Computed values

SCAN run on Ti₂WMoSe₄Te₃S [Pm, #6] (remark: doubtful: it includes the strain energy of another functional's geometry) finished: energy of mixing from W3MoSe4Te3S and Ti3MoSe4Te3S in the Pm structure = 24.78 meV/atom